Simulation summary

SrCaAuAs (space group F-43m, #216) by MACE-MPA-0 (machine-learned potential) (remark: without LO-TO splitting) => highest zone-center phonon 144 cm⁻¹
CoCu5 (space group P4/mmm) by PET-OMat-S (machine-learned potential) => lowest optical phonon at the zone centre (negative if imaginary) 86.41 cm⁻¹
CaMoAsO6 (space group P312, #149) by LAK => magnetic moment 0.11 μB per atom
Ta4CO (space group C2/m, #12) by r2SCAN => formation energy -0.88 eV per atom
Cd4Zn2SSe5 (space group P3m1) by PBEsol+D3(BJ) => hole mass (harmonic mean over directions) 0.261 m_e
CaSn2Sb (space group P4/mmm, #123), under biaxial strain of -4.5% in the (001) plane by r2SCAN => strain normal to the (001) plane 7.648 %
BaSrPdGa (space group R3m, #160) by r2SCAN+rVV10 => density of states within about 0.2 eV of the Fermi level 1.006 states/eV per atom, mean Fermi velocity 3.163 10⁵ m/s
Heusler HfCo2Sn by r2SCAN => lowest optical phonon at the zone centre (negative if imaginary) 169.6 cm⁻¹
TiNb2Pt (space group P4_2/mmc, #131) by LDA => formation energy -0.52 eV per atom
InGaS2 (space group P3m1, #156) by LDA (VWN) => hole mass (harmonic mean over directions) 0.299 m_e
Sr4Au6GaSi (space group Fmm2, #42) by PET-MAD-S 1.6 (machine-learned potential) => formation energy -0.75 eV per atom
Pb4Se3Te (space group Cmmm, #65) by MACE-MPA-0 (machine-learned potential) => formation energy -0.53 eV per atom
IrTaO4 (space group I41md) by PBEsol => volume 11.2 Å³ per atom
Pb2Zn2S3Te (space group R3m, #160), in the unit cell of Cd2Zn2S3Te by HSE06 => calculated band gap 0.79 eV
CuGaI4 (space group I-4), at 0.5 GPa by HSE06 => lowest optical phonon at the zone centre (negative if imaginary) 36.76 cm⁻¹
LiCdSb (space group F-43m) by HSE06 => formation energy -0.47 eV per atom
CaZn3Ge (space group P4mm, #99) by HSE06 => density of states within about 0.2 eV of the Fermi level 0.208 states/eV per atom
MnCo5Sb (space group P4/mmm, #123) by PBEsol => elastic constant C44 112.5 GPa, Poisson's ratio (Hill average) 0.272, longitudinal speed of sound in a polycrystal 5.976 km/s, transverse speed of sound in a polycrystal 3.342 km/s, elastic Debye temperature 482.0 K
HgZn4Te5 (space group I-4m2) by Stillinger-Weber (force field) (remark: without LO-TO splitting) => highest zone-center phonon 276 cm⁻¹
B3 aluminum antimonide, shear strain of +0.75% between the [110] and [001] directions by evGW0@r2SCAN => calculated smallest direct gap 2.573 eV; vs experiment: unstrained AlSb (F-43m): smallest direct gap = 2.3 eV (300 K)
CdHg2Mg2Te5 (space group R3m, #160) by PBEsol => lowest optical phonon at the zone centre (negative if imaginary) 18.05 cm⁻¹
hafnium titanate (space group I-4m2, #119) by r2SCANh+SOC => calculated smallest direct gap 3.747 eV
NbCo (space group P4/mmm) by MACE-MPA-0 (machine-learned potential) => volume 14.3 Å³ per atom
TiRuAu2 (space group P4/mmm, #123) by r2SCAN => density 14.40 g/cm³, mean distance to the nearest neighbour 2.714 Å, lattice constant a 3.838 Å, lattice constant c 4.251 Å, mean distance from the Au site to its 12 nearest neighbours 2.814 Å